Simulation summary

r2SCAN meta-GGA predicts that fcc Ir Σ11 (113)[1-10] symmetric tilt grain boundary containing Hf solute (substituting for Ir 1.3 Å from the boundary plane, one solute atom per 0.86 nm²) (remark: this method missed its lab check) has an energy of the segregated solute minus that of the solute on a substitutional site in bulk Ir of -0.08 eV.